## Cl/Co(0001) with 14.3 Cl atoms nm⁻² adsorbed on the originally clean surface, removal of one surface atom as CoCl3(g), 0.63 nm² cell
rev-vdW-DF2//r2SCAN+rVV10 results
remark: not checked against measurements; a rebuilt layer, which a real surface needn't reach; an upper bound
lowest-energy removal cost among the sites examined, any ligands taken off the surface: 1.08 eV

## aqueous conversion of [Hg(C2H3O2)(OH)(H2O)2] (distorted seesaw, singlet, ligand bound by 1 carboxyl O) to [Hg(C2H3O2)(OH)(H2O)] (T-shaped, singlet, ligand bound by 1 carboxyl O), balanced by liquid water; ligand, in any protonation state: acetate
PBE0-D3(BJ)/SMD//B3LYP-D4 with no outer waters results
remark: not checked against measurements
standard Gibbs energy difference (products − reactants) at 25 °C: -10.9 kJ/mol

## amorphous InGaZnO_x (In/Ga/Zn molar ratio 1/3/6), Zn atom (bonded to 4 O at 1.94 to 2.10 Å), defect-free, quenched sample 7
r2SCAN with semicore states results
remark: such values missed their lab check; a learned potential made the glass
C_Q(⁶⁷Zn): 25.3 MHz

## bare β-Ga2O3(010), etch step CHF3(g) → CF2 (near the surface, with no covalent bond to it) + F (on 2 Ga) + H (on 1 O) (CHF3 breaking its C-F bond), 1.37 nm² cell
rev-vdW-DF2//r2SCAN+rVV10 results
remark: not checked against measurements; other bonds change too; the surface is metastable, as it has a lower form
forward barrier from the adsorbed state: 0.74 eV
barrier height relative to the separated reactants: 0.23 eV
ΔE‡_rev: 0.26 eV

## amorphous indium gallium oxide with an atomic In:Ga ratio of 1:5, Ga atom (bonded to 5 O at 1.86 to 1.98 Å) (the lower in coupling of 2 such), defect-free, quenched sample 7
r2SCAN with semicore states results
remark: such values missed their lab check; a learned potential made the glass
⁷¹Ga NMR quadrupolar coupling parameter C_Q: -17.1 MHz

## amorphous InGaZnO_x (In/Ga/Zn molar ratio 4/2/3), Ga atom (bonded to 4 O; 3.69 Å from the defect) at an O vacancy with one H 2.2 Å away (charge -1; as H on metal; the missing O was bonded to 2 In and 2 Ga; the metals nearest to the vacant site are In at 1.5 Å, Zn at 1.7 Å, In at 2.3 Å, Ga at 2.8 Å and Ga at 3.7 Å)
HSE06 on r2SCAN geometries results
remark: such values missed their lab check; a learned potential made the glass; metals trap two of the electrons, and in HSE06 such forms are almost never as stable as charge +1; the sign means little, as η is near 1
⁷¹Ga NMR quadrupolar coupling parameter C_Q: -18.6 MHz

## monoclinic HfO2 (P21/c), Ba on Hf's site next to Si on Hf's site, charge -2
r2SCAN results
remark: such values missed their lab check
O 1s EB(defective) − EB(pristine) in the initial-state picture for an atom 4.5 Å from the defect centre: -0.84 eV

## Br-doped 2H-MoTe2 (P63/mmc) with 2.08% of Te sites substituted (5.4×10²⁰ cm⁻³), bulk layered crystal, periodic array of neutral dopants, at the undoped r2SCAN+rVV10 lattice, site symmetry m, no spin-orbit coupling
LAK on r2SCAN+rVV10 geometries results
remark: not checked against measurements; another form is close in energy, and other methods may prefer it; other states lie between the host-like edges
calculated doped-minus-undoped band gap difference using the host-like band edges: 0.010 eV

## CuInP2S6-type CuGaP2S6 monolayer, relaxed from a polar start, dipole pointing up
LDA results
remark: not checked against measurements; another form is lower than the polar one
unit cell length a: 5.881 Å
vertical centre-to-centre distance between the highest and lowest atoms: 3.22 Å
out-of-plane dipole moment per unit area P_2D (positive upward): 3.85 pC/m
change in electrostatic potential from the vacuum below to the vacuum above: 0.434 V

## isolated F adatom on the clean, W-terminated WC(0001) surface
r2SCAN+rVV10 results
remark: not checked against measurements
adsorption energy referenced to the isolated gas-phase atom (negative if bound): -5.281 eV

## tetragonal P4mm BaTiO3 (001) grown on a SrO-terminated SrRuO3(001) bottom electrode and capped with an Ag(001) top electrode, in short circuit, 17 cation planes thick, ending in TiO2, cubic perovskite SrRuO3 and fcc Ag strained to fit the film, abrupt single-domain model, polarized away from the top interface, reached by spontaneous reversal from the opposite polarity
PBEsol with a finer k-mesh on r2SCAN+rVV10 geometries results
remark: the same calculation in HSE06 missed its lab check; sensitive to spin; carriers spilled into the film in r2SCAN+rVV10, so barriers and fields reflect a pinned band edge, not the interface
Φn (P pointing away from the interface): 0.02 eV
Φn (P pointing toward the interface): 0.07 eV
hole SBH at the interface on the tail side of the polarization vector: 1.81 eV
Φp (P pointing toward the interface): 1.76 eV

## substitutional defect P_W in an unsupported 2H-WSe2 sheet one monolayer thick
HSE06 results
remark: such sites, shapes and spins missed their lab check
nearest-neighbour P–Se distance in charge state -1: 2.37 Å
Bader net charge on phosphorus in charge state -1: 0.24 e
N_↑ − N_↓ (q = -2): 1 Bohr magnetons
nearest-neighbour P–Se distance in charge state -2: 2.43 Å
Bader net charge on phosphorus in charge state -2: 0.26 e